Computed values

We ran r²SCAN with semicore states on an O atom (bonded to 3 Ga at 1.88 to 1.89 Å) (the lower in coupling of 2 such) in Ga-Zn-O in the amorphous phase (Ga:Zn at. ratio 5:1) (no defects, quench #6) (remark: such values missed their lab check; a learned potential made the glass) and found that its quadrupole coupling C_Q of ¹⁷O is 5.68 MHz.

When an O atom (bonded to 3 In and 1 Ga; 3.33 Å from the defect) at interstitial H (charge +1; as a hydroxyl; nearest metals Ga at 2.5 Å, In at 2.7 Å, In at 2.8 Å, Ga at 3.1 Å and In at 3.1 Å) in In-Ga-O in the amorphous phase (In:Ga at. ratio 2:1) is calculated with HSE06 on r²SCAN geometries (remark: such values missed their lab check; a learned potential made the glass; includes a lasting rearrangement of the glass), the quadrupole coupling C_Q of ¹⁷O is 2.76 MHz.

We ran r2SCAN meta-GGA on an O atom (bonded to 2 In and 1 Zn; 2.54 Å from the defect) at interstitial H (charge -1; as H on metal; nearest metals Zn at 1.6 Å, In at 1.9 Å, Zn at 2.7 Å, Zn at 3.0 Å and Zn at 3.1 Å) in In-Zn-O in the amorphous phase (In:Zn at. ratio 1:3) (remark: such values missed their lab check; a learned potential made the glass; usually not the lowest form at this charge) and found that its quadrupole coupling C_Q of ¹⁷O is 5.09 MHz and its field-gradient asymmetry η is 0.48.

We ran HSE06 on r²SCAN geometries on an O atom (bonded to 1 Ga and 2 Zn; 2.85 Å from the defect) at an O vacancy (charge 0; the missing O was bonded to 1 In, 1 Ga and 1 Zn; nearest metals Ga at 1.7 Å, Zn at 1.7 Å, In at 2.2 Å, In at 3.0 Å and Zn at 3.3 Å) in amorphous oxide with a metal composition of In:Ga:Zn = 2:1:3 (remark: such values missed their lab check; a learned potential made the glass) and found that its quadrupole coupling C_Q of ¹⁷O is -4.06 MHz.

When an O atom (bonded to 2 In and 2 Ga at 1.86 to 2.29 Å) in amorphous oxide with a metal composition of In:Ga:Zn = 2:3:1 (no defects, quench #7) is calculated with LAK on r²SCAN geometries (remark: such values missed their lab check; a learned potential made the glass), the quadrupole coupling C_Q of ¹⁷O is 3.24 MHz.

We ran r²SCAN with semicore states on an O atom (bonded to 2 Ga and 1 Zn at 1.82 to 2.00 Å) in amorphous Ga-Zn oxide (Ga:Zn = 2:1) (defect-free, quenched sample 6) (remark: such values missed their lab check; a learned potential made the glass) and found that its quadrupole coupling C_Q of ¹⁷O is 5.37 MHz.

When an O atom (bonded to 3 In and 1 Zn; 3.47 Å from the defect) at an O vacancy (charge +2; the missing O was bonded to 3 In and 1 Zn; nearest metals In at 2.0 Å, Zn at 2.2 Å, In at 2.4 Å, In at 2.5 Å and In at 3.5 Å) in amorphous In-Zn oxide (In:Zn = 1:1) is calculated with LAK on r²SCAN geometries (remark: such values missed their lab check; a learned potential made the glass), the quadrupole coupling C_Q of ¹⁷O is 1.62 MHz.

We ran r2SCAN meta-GGA on an O atom (bonded to 1 In and 2 Ga; to 2 In and 2 Ga without the defect; 2.48 Å from the defect) at interstitial H (charge -1; as a hydroxyl; nearest metals Ga at 2.4 Å, In at 2.4 Å, Ga at 2.5 Å, Zn at 2.6 Å and Ga at 2.7 Å) in amorphous In-Ga-Zn oxide (In:Ga:Zn = 1:4:1) (remark: such values missed their lab check; a learned potential made the glass; metals trap two of the electrons, and in HSE06 such forms are almost never as stable as charge +1) and found that its quadrupole coupling C_Q of ¹⁷O is 4.91 MHz and its field-gradient asymmetry η is 0.18.

We ran r2SCAN meta-GGA on an O atom (bonded to 2 In, 1 Ga and 1 Zn; 2.75 Å from the defect) at an O vacancy holding two H (charge 0; as two H on metals; the missing O was bonded to 1 In and 3 Zn; nearest metals Zn at 1.8 Å, In at 1.9 Å, Zn at 2.0 Å, Zn at 3.2 Å and Zn at 3.2 Å) in underdense amorphous InGaZnO4 of density 4.75 g/cm³ (remark: such values missed their lab check; a learned potential made the glass; includes a lasting rearrangement of the glass) and found that its quadrupole coupling C_Q of ¹⁷O is 3.42 MHz and its field-gradient asymmetry η is 0.28.

When an O atom (bonded to 4 Zn; 2.58 Å from the defect) at interstitial H (charge +1; as a hydroxyl; nearest metals Zn at 2.2 Å, Ga at 2.3 Å, Zn at 2.4 Å, Zn at 2.6 Å and Ga at 2.6 Å) in Ga-Zn-O in the amorphous phase (Ga:Zn at. ratio 1:1) is calculated with HSE06 on r²SCAN geometries (remark: such values missed their lab check; a learned potential made the glass; the sign means little, as η is near 1), the quadrupole coupling C_Q of ¹⁷O is -2.08 MHz.

When an O atom (bonded to 1 In, 1 Ga and 2 Zn; 3.54 Å from the defect) at interstitial H (charge +1; as a hydroxyl; nearest metals Zn at 2.4 Å, Ga at 2.6 Å, Zn at 2.6 Å, Zn at 2.7 Å and In at 2.8 Å) in amorphous oxide with a metal composition of In:Ga:Zn = 5:1:6 is calculated with r2SCAN meta-GGA (remark: such values missed their lab check; a learned potential made the glass), the quadrupole coupling C_Q of ¹⁷O is 2.95 MHz and the field-gradient asymmetry η is 0.87.

When an O atom (bonded to 4 In; 3.32 Å from the defect) at an O vacancy holding one H (charge -1; as H on metal; the missing O was bonded to 3 In; nearest metals In at 1.7 Å, In at 2.0 Å, In at 2.3 Å, In at 2.9 Å and Zn at 3.4 Å) in In-Zn-O in the amorphous phase (In:Zn at. ratio 5:1) is calculated with r2SCAN meta-GGA (remark: such values missed their lab check; a learned potential made the glass; the structure isn't a minimum in HSE06; it may ionize in a larger cell; metals trap two of the electrons, and in HSE06 such forms are almost never as stable as charge +1), the quadrupole coupling C_Q of ¹⁷O is 2.81 MHz and the field-gradient asymmetry η is 0.61.

We ran HSE06 on r²SCAN geometries on an O atom (bonded to 3 In and 1 Zn; 3.03 Å from the defect) at an O vacancy holding one H (charge +1; as H on metal; the missing O was bonded to 2 In and 2 Zn; nearest metals Zn at 1.9 Å, In at 2.2 Å, In at 2.4 Å, Zn at 2.7 Å and Zn at 3.6 Å) in amorphous In-Zn oxide (In:Zn = 1:5) (remark: such values missed their lab check; a learned potential made the glass) and found that its quadrupole coupling C_Q of ¹⁷O is 2.54 MHz.

When an O atom (bonded to 2 In and 1 Ga; 3.18 Å from the defect) at interstitial H (charge +1; as a hydroxyl; nearest metals Ga at 2.4 Å, Ga at 2.5 Å, In at 2.6 Å, Ga at 2.9 Å and In at 3.3 Å) in In-Ga-O in the amorphous phase (In:Ga at. ratio 1:2) is calculated with LAK on r²SCAN geometries (remark: such values missed their lab check; a learned potential made the glass; includes a lasting rearrangement of the glass), the quadrupole coupling C_Q of ¹⁷O is 5.28 MHz.

When an O atom (bonded to 1 In, 1 Ga and 1 Zn; 3.67 Å from the defect) at interstitial H (charge -1; as H on metal; nearest metals In at 1.7 Å, Ga at 2.5 Å, Ga at 3.1 Å, Ga at 3.1 Å and In at 3.2 Å) in amorphous In-Ga-Zn oxide (In:Ga:Zn = 1:2:1) is calculated with LAK on r²SCAN geometries (remark: such values missed their lab check; a learned potential made the glass; usually not the lowest form at this charge), the quadrupole coupling C_Q of ¹⁷O is -4.47 MHz.

When an O atom (bonded to 1 In and 2 Ga; 3.28 Å from the defect) at interstitial H (charge -1; as a hydroxyl; nearest metals Ga at 2.3 Å, Ga at 2.6 Å, In at 2.6 Å, In at 2.9 Å and Ga at 3.1 Å) in In-Ga-O in the amorphous phase (In:Ga at. ratio 1:1) is calculated with r2SCAN meta-GGA (remark: such values missed their lab check; a learned potential made the glass; metals trap two of the electrons, and in HSE06 such forms are almost never as stable as charge +1; includes a lasting rearrangement of the glass), the quadrupole coupling C_Q of ¹⁷O is 6.51 MHz and the field-gradient asymmetry η is 0.43.

We ran HSE06 on r²SCAN geometries on an O atom (bonded to 2 In and 1 Ga; to 3 In and 1 Ga without the defect; 2.55 Å from the defect) at interstitial H (charge -1; as H on metal; nearest metals In at 1.8 Å, In at 2.0 Å, Ga at 2.9 Å, In at 3.1 Å and In at 3.3 Å) in amorphous In-Ga oxide (In:Ga = 3:1) (remark: such values missed their lab check; a learned potential made the glass; usually not the lowest form at this charge) and found that its quadrupole coupling C_Q of ¹⁷O is -3.06 MHz.

When an O atom (bonded to 2 In and 2 Zn; 3.78 Å from the defect) at interstitial H (charge +1; as a hydroxyl; nearest metals Zn at 2.5 Å, Zn at 2.5 Å, In at 2.6 Å, In at 2.7 Å and In at 2.8 Å) in amorphous oxide with a metal composition of In:Ga:Zn = 1:3:2 is calculated with HSE06 on r²SCAN geometries (remark: such values missed their lab check; a learned potential made the glass), the quadrupole coupling C_Q of ¹⁷O is 3.75 MHz.

We ran LAK on r²SCAN geometries on an O atom (bonded to 4 In; 3.62 Å from the defect) at an O vacancy holding one H (charge +1; as H on metal; the missing O was bonded to 2 In and 1 Zn; nearest metals Zn at 1.8 Å, In at 2.1 Å, In at 2.6 Å, In at 3.7 Å and Zn at 3.8 Å) in In-Zn-O in the amorphous phase (In:Zn at. ratio 2:1) (remark: such values missed their lab check; a learned potential made the glass; includes a lasting rearrangement of the glass) and found that its quadrupole coupling C_Q of ¹⁷O is -1.47 MHz.

We ran HSE06 on r²SCAN geometries on an O atom (bonded to 1 In and 2 Ga; 3.67 Å from the defect) at interstitial H (charge +1; as a hydroxyl; nearest metals Ga at 2.3 Å, Ga at 2.6 Å, Ga at 2.8 Å, Ga at 2.8 Å and Ga at 2.8 Å) in amorphous In-Ga oxide (In:Ga = 1:5) (remark: such values missed their lab check; a learned potential made the glass; the sign means little, as η is near 1) and found that its quadrupole coupling C_Q of ¹⁷O is -5.01 MHz.

When an O atom (bonded to 2 In and 2 Zn; 2.94 Å from the defect) at interstitial H (charge -1; as H on metal; nearest metals Ga at 1.6 Å, In at 2.3 Å, Zn at 2.7 Å, In at 2.8 Å and In at 3.3 Å) in amorphous oxide with a metal composition of In:Ga:Zn = 3:2:1 is calculated with LAK on r²SCAN geometries (remark: such values missed their lab check; a learned potential made the glass; usually not the lowest form at this charge; the sign means little, as η is near 1), the quadrupole coupling C_Q of ¹⁷O is -2.71 MHz.

When an O atom (bonded to 4 In; 3.92 Å from the defect) at an O vacancy with one H 3.7 Å away (charge -1; as H on metal; the missing O was bonded to 4 In; the metals nearest to the vacant site are Ga at 1.7 Å, In at 1.7 Å, In at 1.8 Å, In at 3.2 Å and Zn at 3.6 Å) in amorphous In-Ga-Zn oxide (In:Ga:Zn = 4:1:1) is calculated with HSE06 on r²SCAN geometries (remark: such values missed their lab check; a learned potential made the glass; it may ionize in a larger cell; metals trap two of the electrons, and in HSE06 such forms are almost never as stable as charge +1), the quadrupole coupling C_Q of ¹⁷O is -2.59 MHz.

When an O atom (neighbours Zn at 1.89 Å (which has 3 O), In at 2.05 Å (5 O), In at 2.13 Å (5 O); H at 2.23 Å; 1.83 Å from the defect) at an O vacancy with one H 3.5 Å away (charge -1; as H on metal; the missing O was bonded to 1 In, 1 Ga and 1 Zn; the metals nearest to the vacant site are Zn at 1.7 Å, In at 1.9 Å, In at 2.4 Å, Zn at 3.3 Å and In at 3.4 Å) in amorphous In-Ga-Zn oxide (In:Ga:Zn = 2:1:2) is calculated with HSE06 on r²SCAN geometries (remark: such values missed their lab check; a learned potential made the glass; it may ionize in a larger cell; metals trap two of the electrons, and in HSE06 such forms are almost never as stable as charge +1), the quadrupole coupling C_Q of ¹⁷O is 3.44 MHz and the field-gradient asymmetry η is 0.43.

We ran LAK on r²SCAN geometries on an O atom (bonded to 2 Ga and 1 Zn at 1.81 to 2.01 Å) in Ga-Zn-O in the amorphous phase (Ga:Zn at. ratio 1:2) (no defects, quench #3) (remark: such values missed their lab check; a learned potential made the glass; the sign means little, as η is near 1) and found that its quadrupole coupling C_Q of ¹⁷O is 5.27 MHz.